DFT results

Calculations on tetragonal platinum zinc arsenide Pt5ZnAs in P4/mmm, No. 123 with optB88-vdW yield a density of states N(E) averaged over approximately EF ± 0.4 eV of 0.472 states/eV per atom. Calculations on a (10-10)-oriented surface of rhombohedral Pb4S2SeTe in R-3m, No. 166 (6.2 Å film) with HSE12 yield an IP of 4.94 eV. With r2SCAN+rVV10, we obtain for manganese substituting for beryllium in orthorhombic beryllium silicon nitride (1 in 8) a net spin magnetisation per cell of 5 Bohr magnetons and a maximum atom-resolved spin moment of 3.958 Bohr magnetons. Calculations on a (0001)-cut slab of intermetallic RuIr2Co2 (about 10 Å thick (on the ordered crystal's own axes)) with r2SCAN (remark: doubtful: the cell isn't fully relaxed) yield an electron work function of 5.52 eV. Calculations on cobalt substituting for iron (site 2 of 2) in tetragonal intermetallic MnFe3Al4 in P4/mmm, No. 123 (1 in 12) with PBEsol+DMFT yield a largest local d moment surviving at long times in the paramagnet of 2.512 Bohr magnetons and a max. d-shell μ_inst of 2.924 Bohr magnetons. With HSE06, we obtain for a neutral arsenic vacancy (site 3 of 3) in rhombohedral Al5GaPAs5 in R3, No. 146 (24-atom cell) a calculated width of the largest electronic gap close to EF of 0.995 eV, a calculated occupied-unoccupied gap of 0.000 eV, a net spin magnetisation per cell of 1 Bohr magnetons and a maximum atom-resolved spin moment of 0.211 Bohr magnetons. With CAM-B3LYP, we obtain for Zn3S2Se in Cmc21 a calculated width of the largest electronic gap close to EF of 5.840 eV and a calculated occupied-unoccupied gap of 5.840 eV. Calculations on aluminum substituting for germanium in tetragonal zirconium gold germanide Zr4AuGe in P4/mcc, No. 124 (1 in 4) with BEEF-vdW (remark: doubtful: it includes the strain energy of another functional's geometry) yield an energy of substitution of 0.98 eV. With LDA, we obtain for the (100) surface of YNiZnSi2 in I-4m2 (5.9 Å film) (remark: doubtful: it includes the strain energy of another functional's geometry) an E_surf of 2.03 J/m^2. With PBEsol, we obtain for AgCuIn2Se4 in I-42m an elastic constant C44 of 25.76 GPa, a νH of 0.360, a polycrystalline longitudinal sound velocity of 3.783 km/s, a polycrystalline shear wave velocity of 1.769 km/s and a Debye temperature derived from elastic moduli of 201.2 K. With PBEsol, we obtain for tetragonal intermetallic Fe2Rh3Au3Al4 in I4/mmm, No. 139 a crystal density of 10.99 g/cm³, an average nearest-neighbor distance of 2.627 Å, an a of 3.956 Å, a lattice constant c of 21.62 Å, a mean Rh–neighbor distance (8 nearest neighbors) of 2.676 Å and a mean Au–neighbor distance (8 nearest neighbors) of 2.675 Å. Calculations on Ru6RhAl7 in P4/mmm with HSE06 yield a bulk modulus B0 of 224 GPa. With r2SCAN, we obtain for silver substituting for nickel (next to 4 Mn, 4 Ni and 4 Pt) in tetragonal intermetallic Mn3Co2Pt3Ni4 in P4mm, No. 99 (6.25% Ag) a density of states N(E) averaged over approximately EF ± 0.4 eV of 0.600 states/eV per atom, a spin polarisation near the Fermi level of -39.96 %, a net spin magnetisation per cell of 74.44 Bohr magnetons and a maximum atom-resolved spin moment of 3.960 Bohr magnetons. With r2SCAN, we obtain for the (001) surface of TiIrZn2 in P21/m (10.0 Å film) a density of states N(E) averaged over approximately EF ± 0.2 eV of 0.441 states/eV per atom. With HSEsol, we obtain for a (010)-oriented surface of monoclinic lanthanum manganese nickel oxide La2MnNiO6 in P2_1/c, No. 14 (5.4 Å film) a magnetization M of 0.50 μ_B/atom. Calculations on a (110)-oriented surface of monoclinic yttrium cobalt telluride Y3CoTe in P2_1/m, No. 11 (6.9 Å film) with HSE06 (remark: doubtful: it includes the strain energy of another functional's geometry) yield an E_surf of 1.09 J/m^2. Calculations on the (001) surface of K4InBr5 in I4/m (13.1 Å film) with WC yield an IP of 5.08 eV. With r2SCAN+D3(BJ)-ATM, we obtain for a (11-20)-oriented surface of rhombohedral zinc indium oxide Zn2In2O5 in R3m, No. 160 (3.4 Å film) an E_surf of 1.00 J/m^2. Calculations on a (10-10)-oriented surface of hexagonal hafnium manganese germanide Hf2Mn3Ge in P6_3/mmc, No. 194 (12.8 Å film) with HSE06 (remark: doubtful: the result may owe much to the strain of another method's geometry) yield an electron work function of 4.08 eV. With HSE12+SOC, we obtain for the (11-20) surface of Sc3GeS2 in P-3m1 (3.7 Å film) an electron work function of 3.41 eV. Calculations on a (10-10)-oriented surface of trigonal intermetallic Au2In6Sn in P-3m1, No. 164 (8.0 Å film) with HSE06 yield an electron work function of 4.04 eV. Calculations on monoclinic calcium manganese phosphide Ca5MnP4 in Cm, No. 8 with HSE06 (remark: not the ground state) yield a calculated band gap Eg of 1.52 eV. Calculations on O substituting for F (site 3 of 3) in BaSn2F5I in Pmma (1 in 20) with GAM (remark: doubtful: it includes the strain energy of another functional's geometry) yield an energy of substitution of 3.46 eV. With PBEsol, we obtain for tetragonal intermetallic Fe2PtAl3 in P4/mmm, No. 123 a density of states N(E) averaged over approximately EF ± 0.2 eV of 0.733 states/eV per atom, a spin polarisation near the Fermi level of -42.47 %, a G_VRH of 86.15 GPa, a Young's modulus E in the Hill approximation of 225.4 GPa, an elastic constant C11 of 242.6 GPa and an elastic constant C12 of 180.7 GPa.